Formula & Symmetry & System & Method & Density of states within about 0.4 eV of the Fermi energy [states/eV per atom] \\
\hline
AgBaSi & P2$_{1}$3, cubic & La$_{Ba}$ defect, 1/8 substitution & OFR2 & 0.489 \\
Ru$_{4}$WTi$_{3}$ & R$\bar{3}$m, rhombohedral & neutral V$_{Ru}$ defect (next to 7 Ti and 1 W), supercell size: 32 atoms & DFT-PBEsol & 0.863 \\